Simulation summary

Q: What does r²SCAN+rVV10 give for a Si atom (in Cl2Si; bonded to 2 Cl, and to O and Al of the surface) of reacted SiCl2 (turned into Cl2HOSi (with OH from the slab, on Al)) on OH-terminated amorphous Al₂O₃ (7.2 OH nm⁻²) (adsorbed at an areal density of 0.90/nm²) (remark: one small patch, and a learned potential made the glass; the surface is metastable, as it has a lower form; other products may be lower)?
A: The shortest Si–Cl bond is 2.09 Å, the longest Si–Cl bond length is 2.12 Å, the Si(adsorbate)-O(surface) bond distance is 1.66 Å, the Si(adsorbate)-Al(surface) bond distance is 2.48 Å and the perpendicular height above the outermost heavy atom of the adsorbate-free substrate is 0.1 Å.

Task: estimate the r²SCAN+rVV10 result for a Si atom (in Cl3Si; bonded to 3 Cl, and to O of the surface) of reacted SiHCl3 (split into Cl3Si (on O) and H (on Si)) on SiO₂ (amorphous, dried, strained and exposed Si, free OH: 1.4/nm²) (adsorbed at an areal density of 0.69/nm²) (remark: one small patch, and a learned potential made the glass; the surface is metastable, as it has a lower form; other products may be lower).
Answer: shortest Si–Cl bond 2.02 Å, longest Si–Cl bond length 2.04 Å, Si(adsorbate)-O(surface) bond distance 1.60 Å and perpendicular height above the outermost heavy atom of the adsorbate-free substrate 1.6 Å